Simulation summary

LAK on r2SCAN geometries run on amorphous InGaZnO4 of low density (5.53 g/cm³), Ga atom (bonded to 4 O; 3.82 Å from the defect) at an O vacancy holding two H (charge 0; as two H on metals; the missing O was bonded to 1 In and 2 Ga; nearest metals Ga at 1.6 Å, In at 2.2 Å, Ga at 2.5 Å, Zn at 2.9 Å and Ga at 3.6 Å) (remark: such values missed their lab check; a learned potential made the glass) finished: quadrupole interaction constant C_Q of the ⁷¹Ga nucleus = -10.8 MHz